Simulation summary

| Crystal | Space group | Functional | Calculated band-gap energy [eV] |
|---|---|---|---|
| As2S15 | C2/c | DFT-HSE06 | 2.74 |